Calculated properties

Crystal	Symmetry	Case	Method	Remark	Result
triclinic SbPS4	P-1	H interstitial, in the growth that favours it most	r2SCAN+rVV10 with HSE06 band edges	-	ΔEf(q = +1) with the Fermi energy at the VBM -0.19 eV; ΔEf(q = 0) with the Fermi energy at the VBM 1.76 eV; ΔEf(q = -1) with the Fermi energy at the VBM 2.99 eV
tetragonal BaPr2Sc2O7	P42/mnm	Sc vacancy, in the growth that favours it most	r2SCAN with HSE06 band edges	-	ΔEf(q = +3) with the Fermi energy at the VBM 3.15 eV; ΔEf(q = +2) with the Fermi energy at the VBM 3.24 eV; ΔEf(q = +1) with the Fermi energy at the VBM 4.07 eV; ΔEf(q = 0) with the Fermi energy at the VBM 5.54 eV; ΔEf(q = -1) with the Fermi energy at the VBM 6.85 eV; ΔEf(q = -2) with the Fermi energy at the VBM 7.97 eV
hexagonal W2MoSe6	P-6m2	Mo antisite on the W site, in the growth that favours it most	r2SCAN+rVV10 with HSE06 band edges	-	ΔEf(q = 0) with the Fermi energy at the VBM -0.04 eV
rhombohedral Li4Ta3NbO12	R3	Mg incorporated on the Li sublattice, site 3a at 0 0 0.75, in the growth that favours it most	r2SCAN with HSE06 band edges	further charges may be stable	ΔEf(q = +1) with the Fermi energy at the VBM -3.89 eV
CdSiP2	I-42d	Si vacancy, in the growth that favours it most	r2SCAN with HSE06 band edges	-	ΔEf(q = +2) with the Fermi energy at the VBM 0.94 eV; ΔEf(q = +1) with the Fermi energy at the VBM 1.58 eV; ΔEf(q = 0) with the Fermi energy at the VBM 2.21 eV; ΔEf(q = -1) with the Fermi energy at the VBM 4.07 eV; ΔEf(q = -3) with the Fermi energy at the VBM 7.59 eV; ΔEf(q = -4) with the Fermi energy at the VBM 9.41 eV
Zn2SiO4-III	Pnma	Al incorporated on the Si sublattice, in the growth that favours it most	r2SCAN with HSE06 band edges	further charges may be stable	ΔEf(q = 0) with the Fermi energy at the VBM 2.07 eV; ΔEf(q = -1) with the Fermi energy at the VBM 4.00 eV
cubic InAl3P4	P-43m	Mg incorporated on the In sublattice, in the growth that favours it most	r2SCAN with HSE06 band edges	-	ΔEf(q = +1) with the Fermi energy at the VBM 2.35 eV; ΔEf(q = 0) with the Fermi energy at the VBM 1.61 eV; ΔEf(q = -1) with the Fermi energy at the VBM 1.75 eV
monoclinic K4B10O15(OH)4	C2/c	Ba incorporated on the K sublattice, site 8f at 0.06 0.13 0.43, in the growth that favours it most	r2SCAN with HSE06 band edges	-	ΔEf(q = +1) with the Fermi energy at the VBM -2.83 eV